## perovskite SrHfO$_{3}$ with 2 Y substituting for Sr and 1 Sr vacancy per 8 formula units, lowest arrangement found, stress-free, space group Pm, pseudocubic axes a ≤ b ≤ c, single domain at 0 K and fixed strain
LDA results
remark: not checked against measurements
effective k value along a over ±1 MV/cm: 26.0
electric-field-induced polarisation at 1 MV/cm along the stiffer of the ±a directions: 2.19 μC/cm²
a-axis stored energy density U at 1 MV/cm for the stiffer polarity: 1.09 J/cm³
ΔP$_{a}$ at E = 1 MV/cm (softer polarity): 2.22 μC/cm²
a-axis stored energy density U at 1 MV/cm for the softer polarity: 1.12 J/cm³

## O2 adsorbed on Ru(0001) precovered with 2.0 tmm per nm², 1.02 nm² cell, tmm: trimethylenemethane
rev-vdW-DF2 results
remark: an adsorbed state may be short-lived; it may split as it lands
net atoms-in-molecules (AIM) charge of the adsorbate: -0.97 e
ΔΦ (after minus before adsorption): 0.26 eV
highest unscaled harmonic adsorbate frequency ω$_{max}$: 528 1/cm

## Zr(CH$_{3}$)F$_{3}$···Al(CH$_{3}$)$_{2}$F product complex formed by gas-phase ligand exchange between ZrF$_{4}$ and Al(CH$_{3}$)$_{3}$, singlet
r2SCAN-D4//ωB97X-D3(BJ) results
remark: not checked against measurements
H(298 K) − ΣH(free reactants, 298 K): -130.9 kJ mol⁻¹

## rearranged form of amorphous SiO2 with F, one impact of a neutral 25 eV H atom, incident along the normal, aimed at a point 0.1 Å from the highest Si atom, on a line that passes 0.89 Å from F 0.8 Å above the top and 0.10 Å from Si 0.4 Å below the top, slab at 0 K, depths below the host's highest atom, negative above it
r2SCAN molecular dynamics results
remark: one trajectory, not a mean; a learned potential made the glass
kinetic energy of the target slab 0.1 fs into the simulation: 0.00 eV
kinetic energy of the target slab 1 fs into the simulation: 0.00 eV
kinetic energy of the target slab 2 fs into the simulation: 0.00 eV
kinetic energy of the target slab 2.9 fs into the simulation: 0.00 eV
kinetic energy of the target slab 3.8 fs into the simulation: 0.03 eV
kinetic energy of the target slab 4.9 fs into the simulation: 0.27 eV

## monoclinic ZrO$_{2}$, Al interstitial, with the pure elements as reservoirs
HSE06 results
remark: a lower state may be missing; not checked against measurements
formation energy ΔE$_{f}$ with the Fermi level at the center of the bandgap: -1.64 eV
thermodynamically stable charge state at E$_{F}$ = E$_{VBM}$ + E$_{g}$/2: 3 e
formation energy at the VBM for charge state +3: -9.54 eV
formation energy at the VBM for charge state +1: -0.81 eV

## the reaction CH2CH2I* → CH2CHI* + H* on Ir(111)
harmonic transition-state theory on optB88-vdW//rev-vdW-DF2 results
remark: the same calculation in rev-vdW-DF2 missed its lab check on barriers
log10 k$_{f}$(200 °C) in s⁻¹: 1.5
log10 k$_{f}$(300 °C) in s⁻¹: 3.6
log10 k$_{f}$(400 °C) in s⁻¹: 5.1
log10 of the backward rate constant in site⁻¹ s⁻¹ at 300 °C and unit coverages: 3.7

## GaCl$_{3}$-adsorbed hydroxylated m-HfO$_{2}$ ($\bar{1}$11) surface, 2.3 bridging and 2.3 terminal OH groups/nm², coverage 0.76 per nm², intact
rev-vdW-DF2//r2SCAN+rVV10 results
remark: not checked against measurements; counts from the monomer, though the vapour can be largely dimers
E$_{ads}$ (negative for stable adsorption): -2.28 eV

## amorphous mixed oxide of indium, gallium and zinc in the atomic proportions 2:2:1, O atom (of a hydroxyl; neighbours Zn at 1.99 Å (which has 4 O), Ga at 2.05 Å (5 O), In at 2.24 Å (4 O); H at 0.977 Å; 0.98 Å from the defect) at interstitial H (charge -1; as a hydroxyl; nearest metals Ga at 2.3 Å, In at 2.4 Å, In at 2.4 Å, Zn at 2.5 Å and Ga at 2.5 Å)
HSE06 ΔSCF on r2SCAN geometries results
remark: a learned potential made the glass; it may ionize in a larger cell; metals trap two of the electrons, and in HSE06 such forms are almost never as stable as charge +1; without the cell's charged background, about 0.2 eV higher per unit of positive charge
O 1s chemical shift in binding energy, referenced to the average of all O sites in the defect-free film: 0.93 eV

## diamond cubic Si [Fd-3m], Zn on Si's site next to interstitial Cu, charge +1, spin 1, about C3v symmetry, nucleus: Si with 4 Si at 2.35 Å, 3.83 Å from the atom with the most spin, mean of 3 alike
PBEsol on HSE06 geometries results
remark: the ground state is unsure; probably depends on the cell's size; the isotropic part lacks core polarization
isotropic ²⁹Si hyperfine parameter A$_{iso}$: -4.78 MHz
anisotropic ²⁹Si hyperfine constant b (A∥ = a + 2b): -1.92 MHz

## TiSi$_{2}$ [Cmcm, #63], H interstitial, under 1 bar of H2, if no compound forms
PBEsol on rescaled r2SCAN geometries results
remark: not checked against measurements
log₁₀ solubility of H (H/host atomic ratio) at 100 °C: -16.3
log₁₀ solubility of H (H/host atomic ratio) at 400 °C: -10.5
log₁₀ solubility of H (H/host atomic ratio) at 800 °C: -7.8

## interstitial O in amorphous InGaZnO4 of low density (5.53 g/cm³), at a site where it rests at charge 0 as a peroxide ion, with O bonded to Zn at 1.98 Å, In at 2.17 Å, and O bonded to Ga at 1.99 Å, Zn at 2.05 Å, In at 2.57 Å, Fermi level at the conduction band minimum, against ½O2
HISS results
remark: a learned potential made the glass; not checked against measurements, and a related check on crystals missed; a single hole may be bound too weakly; one site in one model
E$_{form}$, charge state -1: 0.40 eV

## a single Ni adatom on bare TiN(111), ending in Ti, unreacted with the surface
r2SCAN+rVV10 results
remark: this method missed its lab check; the program warned about an electronic state; the slab's magnetism may be an artefact
single-atom adsorption strength relative to the gas-phase atom (higher = more strongly bound): 4.50 eV

## amorphous InGaO_x (In/Ga = 1/2), In atom (neighbours O at 2.03, 2.06, 2.08 and 2.14 Å; nearest metal Ga at 3.00 Å; 2.37 Å from the defect) at an O vacancy (charge +1; the missing O was bonded to 1 In and 2 Ga; nearest metals Ga at 1.5 Å, Ga at 1.9 Å, In at 2.4 Å, Ga at 3.5 Å and Ga at 3.5 Å)
LAK on r2SCAN geometries results
remark: not checked against measurements; a learned potential made the glass; the isotropic part lacks core polarization; this form is never the stable one in HSE06
A$_{iso}$(¹¹⁵In): 66.0 MHz
¹¹⁵In hyperfine interaction along the principal axis of weakest coupling: 56.0 MHz
intermediate-magnitude principal value of the ¹¹⁵In hyperfine tensor: 58.0 MHz
principal hyperfine parameter A$_{ii}$ of ¹¹⁵In (largest in magnitude): 84.0 MHz

## reaction CClBr$_{3}$(g) → CBr$_{3}$(g) + Cl(g)
ωB97M-V//ωB97X-D3(BJ) results
remark: not checked against measurements
0 K bond dissociation energy: 2.95 eV

## CrB-type YSi [Cmcm]
LAK results
remark: not checked against measurements
areal ballistic conductance for transport normal to the (111) plane: 0.514 ×10¹⁵ S/m²
orientation-averaged ballistic conductance per unit area: 0.419 ×10¹⁵ S/m²

## a 4-layer stack of H-MoTe2 in AbA BcB AbA BaB stacking, sites lettered from the bottom, anions in capitals
rev-vdW-DF2 results
remark: not checked against measurements
out-of-plane distance between the interfacial atomic planes of layers 1 and 2 from the bottom: 3.442 Å
out-of-plane distance between the interfacial atomic planes of layers 2 and 3 from the bottom: 3.447 Å
out-of-plane distance between the interfacial atomic planes of layers 3 and 4 from the bottom: 3.404 Å

## α-Al$_{2}$O$_{3}$ [R$\bar{3}$c, #167], Ga$_{\mathrm{i}}$ migration, path: the lowest for long-range travel, charge +1
r2SCAN results
remark: a rival form or path lies close; not checked against measurements
minimum eigenvalue of ΔP$_{ij}$ = P$_{ij}$(saddle) − ⟨P$_{ij}$(ground state)⟩, averaged over orientations, P being the elastic dipole tensor (positive for expansion): -7.7 eV
second-largest eigenvalue of the migration dipole tensor P$_{sad}$ − ⟨P$_{gs}$⟩, ground state averaged over its orientations, positive sign for dilation: 1.8 eV
highest principal value of the activation elastic dipole tensor (saddle point minus orientation-averaged ground state, positive for expansion): 5.5 eV

## Sn-doped 4H-SiC (P6₃mc, 1.0×10²¹ cm⁻³, 2.08% of C sites substituted), periodic array of neutral dopants, site beside 4 Si (hexagonal), at the undoped r2SCAN lattice, site symmetry 3m, no spin-orbit coupling
HSE06 on r2SCAN geometries results
remark: not checked against measurements; another form is close in energy, and other methods may prefer it; the valence band edge is ill-defined
calculated mean in-gap impurity-band position ⟨E$_{IB}$⟩ − E$_{VBM}$: 0.66 eV
calculated lower edge of the in-gap impurity band relative to the VBM: 0.52 eV
calculated in-gap impurity band maximum above the valence band edge: 0.81 eV
electron filling of the in-gap dopant band: 100 %
projection of the in-gap impurity band onto the Sn atom: 33 %
fraction of the in-gap impurity band localized on the nearest neighbors of Sn: 20 %

## amorphous In-Ga-Zn oxide (In:Ga:Zn = 2:1:1), O atom (bonded to 3 In; 3.99 Å from the defect) at interstitial H (charge -1; as a hydroxyl; nearest metals Ga at 2.4 Å, Zn at 2.5 Å, In at 2.6 Å, Zn at 2.7 Å and Ga at 3.1 Å)
HSE06 on r2SCAN geometries results
remark: such values missed their lab check; a learned potential made the glass; metals trap two of the electrons, and in HSE06 such forms are almost never as stable as charge +1; includes a lasting rearrangement of the glass; the sign means little, as η is near 1
¹⁷O quadrupole coupling constant (C_Q): 5.44 MHz

## decomposition of adsorbed CH$_{2}$NH to adsorbed CH$_{2}$ and adsorbed NH on Al/Ir-terminated IrAl(110)
rev-vdW-DF2 results
remark: this method missed its lab check
barrier height from the adsorbed reactant to the transition state: 0.97 eV
transition-state level on the energy profile, with the gas-phase reactant as zero: -0.70 eV

## the gas-phase reaction B(iPr)Cl2 → BHCl2 + propene
ωB97M-V//PBE0-D3(BJ) results
remark: not checked against measurements
ΔH$_{rxn}$ at 298 K: 130.2 kJ mol⁻¹
reaction free energy at 298 K and 1 bar: 82 kJ mol⁻¹
reaction free energy at 500 K and 1 bar: 49 kJ mol⁻¹
reaction free energy at 700 K and 1 bar: 16 kJ mol⁻¹

## freestanding ($\bar{1}$11)-oriented monoclinic ZrO$_{2}$ (P21/c) thin film with a thickness of 6 cation layers, bare, doped with 2 Y for Zr and 1 O vacancy per 44 Å² cell, dopants in the outermost cation layer
r2SCAN+rVV10 results
remark: this method missed its lab check
dopant segregation energy E$_{seg}$ referenced to the film's middle layers (negative when segregation is favoured): -1.004 eV per Y

## cubic Laves phase LaPt$_{2}$, r2SCAN structure
PBEsol results
areal ballistic conductance for transport normal to the (001) plane: 0.277 ×10¹⁵ S/m²
areal ballistic conductance for transport normal to the (110) plane: 0.289 ×10¹⁵ S/m²
areal ballistic conductance for transport normal to the (111) plane: 0.294 ×10¹⁵ S/m²

## gas-phase reaction ZrCpBr3 → ZrCpBr2 + Br
PBE0-D3(BJ) results
Zr-Br bond length to the leaving ligand in the reactant: 2.506 Å
Wiberg-Mayer bond order to the leaving group (total): 1.01
relaxed bond force constant k$_{relaxed}$ for the bond that dissociates: 181 N/m
atoms-in-molecules (AIM) charge on the leaving ligand in the reactant: -0.60 e
vertical bond dissociation energy, electronic energy only: 437 kJ mol⁻¹